- Ag4O3 (I4_1/amd): r2SCAN meta-GGA min. optical phonon freq. at Γ (imag. as negative) -85.62 1/cm
- MgGa2GeN4 (Pmm2): PET-MAD-S 1.6 (machine-learned potential) min. optical phonon freq. at Γ (imag. as negative) 143.8 1/cm, direction-averaged lattice contribution to the thermal conductivity at room temperature 61.98 W/m·K, Tr(κL)/3 at room temperature with zero isotopic mass variance 66.96 W/m·K
- KRhSe2 (R3m), +1.5% biaxial strain in the (0001) plane: HSE12 min. optical phonon freq. at Γ (imag. as negative) 97.04 1/cm
- Al3AsSb2 (P3m1), -1.6% biaxial strain in the (0001) plane: DFT (PBEsol) min. optical phonon freq. at Γ (imag. as negative) 43.50 1/cm, direction-averaged lattice contribution to the thermal conductivity at room temperature 26.52 W/m·K, κL perpendicular to c at room temperature 27.73 W/m·K, κph ∥ c at room temperature 24.11 W/m·K, Tr(κL)/3 at room temperature with zero isotopic mass variance 26.91 W/m·K
- Al3B2P3As2 (R3m), +0.75% biaxial strain in the (0001) plane: HSEsol min. optical phonon freq. at Γ (imag. as negative) 68.24 1/cm
- Rb3ZnF6 (P-1): PET-MAD-S 1.6 (machine-learned potential) min. optical phonon freq. at Γ (imag. as negative) 61.59 1/cm
- Pd2Ag2Al (I4/mmm), +3% shear strain between [100] and [001]: EAM (force field) min. optical phonon freq. at Γ (imag. as negative) 61.31 1/cm
- ordered Rb0.5Na0.5TlSi (P4mm): PET-OMat-S (machine-learned potential) min. optical phonon freq. at Γ (imag. as negative) 53.75 1/cm
- Ca4TeSI2 (P2/m), on the lattice of Ba4TeSI2: r2SCAN meta-GGA min. optical phonon freq. at Γ (imag. as negative) -58.95 1/cm
- ordered Ga0.8Al0.2P0.2As0.8 (R3m), -2.25% biaxial strain in the (0001) plane: PET-OMat-S+D3(BJ) (machine-learned potential) min. optical phonon freq. at Γ (imag. as negative) 41.43 1/cm
- B20 NiSi (P213), -1.2% uniaxial strain along [111]: DFT (PBEsol) min. optical phonon freq. at Γ (imag. as negative) 116.6 1/cm
- Pb3Sn3SeS5 (Cm), +1.5% biaxial strain in the (100) plane: MACE-MPA-0 (machine-learned potential) min. optical phonon freq. at Γ (imag. as negative) 35.71 1/cm
- YAgZnAl2 (I4mm), on the lattice of YCuZnAl2: r2SCAN meta-GGA min. optical phonon freq. at Γ (imag. as negative) 106.6 1/cm
- ordered CdPbS0.5SeTe0.5 (Amm2): PET-OMat-S (machine-learned potential) min. optical phonon freq. at Γ (imag. as negative) 15.02 1/cm
- rock-salt CaO, +0.8% biaxial strain in the (111) plane: r²SCAN+D3(BJ)-ATM min. optical phonon freq. at Γ (imag. as negative) 281.4 1/cm, average electronic part of the relative permittivity 3.523, isotropically averaged refractive index n(λ → ∞) 1.877, extraordinary minus ordinary refractive index -0.006 [observed: unstrained CaO (Fm-3m): electronic permittivity = 3.4 (from n squared), refractive index = 1.838 (free lime in clinker)]
- ordered Mg0.5Cd0.25Zn0.25O (I-42m), +2.4% biaxial strain in the (001) plane: r²SCAN+D3(BJ) min. optical phonon freq. at Γ (imag. as negative) 127.1 1/cm, average electronic part of the relative permittivity 3.705, isotropically averaged refractive index n(λ → ∞) 1.925
- AgInSe2 (R-3m), -0.75% biaxial strain in the (11-20) plane: r2SCAN meta-GGA min. optical phonon freq. at Γ (imag. as negative) 36.10 1/cm
- CdZn3S3Se (R3m), +1.5% shear strain between [0001] and [11-20]: r2SCAN meta-GGA min. optical phonon freq. at Γ (imag. as negative) 41.23 1/cm
- Mg3ZrAg4 (P4/mmm): HSE06 hybrid DFT min. optical phonon freq. at Γ (imag. as negative) 51.71 1/cm
- Na3IF2 (P-3m1): PET-MAD-S 1.6 (machine-learned potential) min. optical phonon freq. at Γ (imag. as negative) 75.19 1/cm
- Mg2CoSn (P6_3/mmc): r2SCAN meta-GGA min. optical phonon freq. at Γ (imag. as negative) 83.60 1/cm
- ordered Cd0.375Hg0.25Zn0.375S (P3m1), -1% biaxial strain in the (0001) plane: HSE06 hybrid DFT min. optical phonon freq. at Γ (imag. as negative) 19.02 1/cm
- ZrTiSi2 (P21/m): DFT (PBEsol) min. optical phonon freq. at Γ (imag. as negative) 160.5 1/cm, λe-ph 0.132, electron mean free path at room temperature 15.06 nm
- TiNbSnC (P-3m1): DFT (PBEsol) min. optical phonon freq. at Γ (imag. as negative) 73.56 1/cm, 300 K lattice-scattering resistivity in the basal plane 14.04 uOhm cm, c-axis electron-phonon resistivity at room temperature 71.43 uOhm cm, λe-ph 0.376, electron mean free path at room temperature 6.994 nm